V-Pd-In compound VPd6In [P4/mmm, #123] / MACE-MPA-0 (machine-learned potential) / elastic constant C44 83.95 GPa / Poisson's ratio (Hill average) 0.312 / longitudinal speed of sound in a polycrystal 4.788 km/s / transverse speed of sound in a polycrystal 2.502 km/s / elastic Debye temperature 332.8 K